Calculated properties

Task: estimate the optB88-vdW result for the (100) facet of PdZn3 (#139) (t_film = 7.5 Å).
Answer: DOS within ~0.2 eV of EF 0.349 states/eV per atom

Task: estimate the TM result for the (010) facet of Sc3SiSe2 (#15) (t_film = 17.2 Å).
Answer: DOS within ~0.2 eV of EF 0.414 states/eV per atom

Task: estimate the MS-B86bl result for Ca3Mg4Y2 (#164).
Answer: DOS within ~0.2 eV of EF 0.897 states/eV per atom

Q: What does HSE06 give for the (0001) facet of V4Mo3 (#166) (t_film = 18.6 Å)?
A: The DOS within ~0.2 eV of EF is 0.731 states/eV per atom.

Task: estimate the r2SCAN result for the (11-20) facet of RhCo3Pt (#160) (t_film = 7.8 Å).
Answer: DOS within ~0.2 eV of EF 0.924 states/eV per atom, spin polarization near the Fermi level -53.10 % and largest single-site spin moment (m_max) 2.158 μB

Q: What does r²SCAN+rVV10 give for the (100) facet of ordered Mn2Ga0.5Al2.5 (#12) (t_film = 5.9 Å)?
A: The DOS within ~0.2 eV of EF is 0.455 states/eV per atom, the spin polarization near the Fermi level is -8.92 % and the largest single-site spin moment (m_max) is 4.073 μB.

Task: estimate the AM05 result for the (11-20) facet of Ag3Al (#187) (t_film = 5.8 Å) (remark: doubtful).
Answer: DOS within ~0.2 eV of EF 0.321 states/eV per atom

Q: What does r2SCAN give for the (110) surface of VCr (Imma) (5.8 Å film)?
A: The DOS within ~0.2 eV of EF is 1.093 states/eV per atom.

Q: What does HSE12 give for ScNbGe (#139)?
A: The DOS within ~0.2 eV of EF is 0.611 states/eV per atom.

Q: What does WC give for LaIrPtSi2 (#129)?
A: The DOS within ~0.2 eV of EF is 0.349 states/eV per atom.

Q: What does r2SCAN give for the (11-20) facet of LaNiGe (#194) (t_film = 8.2 Å)?
A: The DOS within ~0.2 eV of EF is 1.099 states/eV per atom.

Task: estimate the BEEF-vdW result for a (110)-oriented film of LaAu2 (ca. 8 Å thick, outermost gold exchanged for silver).
Answer: DOS within ~0.2 eV of EF 0.856 states/eV per atom

Q: What does optPBE-vdW give for the (11-20) facet of Y3Se2 (#166) (t_film = 7.8 Å)?
A: The DOS within ~0.2 eV of EF is 0.974 states/eV per atom.

Task: estimate the MS1 result for the (110) facet of Mo4Cr5 (#139) (t_film = 12.6 Å).
Answer: DOS within ~0.2 eV of EF 0.823 states/eV per atom

Task: estimate the r2SCAN result for the (110) facet of YScAgCu (#216) (t_film = 4.8 Å).
Answer: DOS within ~0.2 eV of EF 0.964 states/eV per atom

Task: estimate the HSE06 result for Ir4Pt5 (I4/mmm).
Answer: DOS within ~0.2 eV of EF 1.125 states/eV per atom